Simulation summary

Ag2ZnBr4 in I-42m was studied in r2SCAN+rVV10, where its heat of formation equals -0.64 eV per atom. Ga8Al in I4/mmm was studied in DFT (r2SCAN), where its number of 4s electrons per gallium atom in filled states equals 1.2, its E_F-referenced center of mass of the occupied Ga 4s partial DOS equals -5.27 eV, its number of 4p electrons per gallium atom in filled states equals 1.8, its E_F-referenced center of mass of the occupied Ga 4p partial DOS equals -4.40 eV, its number of 3p electrons per aluminum atom in filled states equals 1.8 and its E_F-referenced center of mass of the occupied Al 3p partial DOS equals -4.55 eV.